DFT results

We ran non-SCC DFTB (tight binding) on SiO₂ (I4₁/amd) (P = 1.5 GPa) and found that its enthalpy relative to the Fd-3m phase is 209.4 meV atom⁻¹.

When anatase TiO₂ (I4₁/amd) (P = 4.5 GPa) is calculated with MS2 (remark: doubtful: it includes the strain energy of another functional's geometry), the enthalpy relative to the Fd-3m phase is -501.7 meV atom⁻¹.